DFT results

At the RPBE on rescaled rev-vdW-DF2 geometries level, inward diffusion of P at the Pd(111) surface (1.7 P atoms/nm², from its most stable site up to 2.15 Å deep to that 2.15 to 4.3 Å deep) (remark: not checked against measurements) shows an overall barrier (without zero-point energy) of 2.87 eV.
At the r2SCAN+rVV10 level, the reaction O-SiMe2Cl* + O3 → O-SiMeCl(OOOMe)* (oxidant's insertion; following O-H* + SiMe2Cl2 → O-SiMe2Cl* + HCl; the grafted Si is bonded to one O of the surface) on hydroxylated α-cristobalite SiO$_2$(101) with 4.9 single silanols per nm² (surface cell area 1.63 nm²) shows a Si-O distance at the transition state (a bond that the reaction forms) of 1.86 Å, a C-O distance at the transition state (a bond that the reaction forms) of 2.99 Å, a Si-C distance at the transition state (a bond that the reaction breaks) of 2.08 Å and a lower bound on the transition state's imaginary frequency of 219 cm-1.
According to PW6B95-D3(BJ)//ωB97X-D3(BJ), the gas-phase abstraction Ru(CH2CHCHCH2)(PhEt) + Br → Ru(cyclo[C(CHCH3)CHCHCHCHCH])(CH2CHCHCH2) + HBr (PhEt: ethylbenzene) (remark: the same calculation in ωB97M-V missed its lab check on transition metals' reaction enthalpies) has a reaction enthalpy at 298 K of 2.2 kJ/mol.
At the r2SCAN+rVV10//rev-vdW-DF2 level, the formation of H* and I* from HI* on Si-terminated tetragonal WSi$_2$(112) precovered with 4.8 × 10¹⁴ Cl atoms/cm² (1.24 nm² surface supercell) (remark: the same calculation in rev-vdW-DF2 missed its lab check on clean surfaces' barriers; the surface itself rearranges; the layer rearranges into a higher form than its reference, and a lower one may exist) shows a reverse activation barrier from the separately adsorbed products of 1.48 eV.
According to optB88-vdW//rev-vdW-DF2, the dissociation of adsorbed H$_2$ into 2 H adatoms on Ru(0001) with PF$_3$ preadsorbed at 2.9 nm⁻² (1.02 nm² surface supercell) (remark: the same calculation in rev-vdW-DF2 missed its lab check on clean surfaces' barriers) has an activation barrier from the adsorbed reactant of 0.06 eV, a reverse activation barrier from the separately adsorbed products of 0.65 eV, an energy of the transition state relative to the gas-phase reactant of -0.40 eV and an energy of the transition state less that on the clean surface, both relative to the gas of -0.01 eV.
At the harmonic transition-state theory on optB88-vdW//rev-vdW-DF2 level, the reaction Ti(CH3)Cl3* + Al* → Ti(CH3)Cl2* + AlCl* on Al-terminated γ-TiAl(110) precovered with 17.5 Al per nm² (1.37 nm² surface supercell) (remark: the same calculation in rev-vdW-DF2 missed its lab check on clean surfaces' barriers; only an estimate, as no saddle converged; may be too fast, as any rise to the separated fragments isn't counted) shows a log10 of the forward rate constant in s⁻¹ (200 °C, per site at unit coverages) of 12.6, a log10 of the forward rate constant in s⁻¹ (300 °C, per site at unit coverages) of 12.6 and a log10 of the forward rate constant in s⁻¹ (400 °C, per site at unit coverages) of 12.5.
At the RPBE//rev-vdW-DF2 level, Mo(CH2CHCHCH2)3 adsorbed on Mo(110) (remark: the same calculation in rev-vdW-DF2 missed its lab check on binding energies; some starts fell apart, so it may be short-lived) shows a harmonic free energy of adsorption at 10 Pa (200 °C) of -2.32 eV, a harmonic free energy of adsorption at 10 Pa (300 °C) of -2.00 eV and a harmonic free energy of adsorption at 10 Pa (400 °C) of -1.68 eV.
At the r2SCAN ΔSCF level, an O atom (neighbours Zn at 2.00 Å (which has 4 O), In at 2.11 Å (5 O), Zn at 2.15 Å (4 O), In at 2.22 Å (5 O); 3.76 Å from the defect) at an O vacancy holding one H (charge -1; as H on metal; the missing O was bonded to 2 In and 2 Zn; nearest metals In at 1.6 Å, In at 2.0 Å, Zn at 2.1 Å, Zn at 3.2 Å and Zn at 3.5 Å) in a-InGaZnO (In:Ga:Zn = 5:1:3) (remark: not checked against measurements; a learned potential made the glass; metals trap two of the electrons, and in HSE06 such forms are almost never as stable as charge +1; without the cell's charged background, about 0.2 eV higher per unit of positive charge) shows a core-level O 1s binding-energy shift (relative to its element's mean in the defect-free film) of 0.23 eV.